DFT results

Within DFT (r2SCAN), orthorhombic BaCuScTe₃ [Cmcm] is found to have a net spin moment of 0.00 Bohr magnetons per atom.
orthorhombic HoPtGa [Pnma] was studied in DFT (r2SCAN) (remark: 4f moments left out), where its net spin moment equals 0.00 Bohr magnetons per atom.
Within r²SCAN+rVV10, trigonal Rb₂AgRhCl₆ [P3̄m1] is found to have a net spin moment of 0.00 Bohr magnetons per atom.
Within DFT (r2SCAN), Ni2PdSi4 [R-3m] is found to have a net spin moment of 0.00 Bohr magnetons per atom.
monoclinic Sc₅GeSe₅ [C2/m] was studied in DFT (r2SCAN), where its net spin moment equals 0.00 Bohr magnetons per atom.
cubic Sc₄Ir₇Si₆ [Im3̄m] was studied in DFT (r2SCAN), where its net spin moment equals 0.00 Bohr magnetons per atom.
Within r²SCANh, orthorhombic K₃B₅O₈(OH)₂ [Fdd2] is found to have a net spin moment of 0.00 Bohr magnetons per atom.
MgNiGe [Pnma] was studied in r²SCAN+rVV10, where its net spin moment equals 0.00 Bohr magnetons per atom.